- ZrGeSi2O8 [P2/m]: MACE-MPA-0+D3(BJ) (machine-learned potential) lowest optical phonon at the zone centre (negative if imaginary) 150.5 cm⁻¹
- 2H-CuInO2 [P63/mmc], +2.4% shear strain between [11-20] and [0001]: PET-OMAD-S (machine-learned potential) lowest optical phonon at the zone centre (negative if imaginary) 36.94 cm⁻¹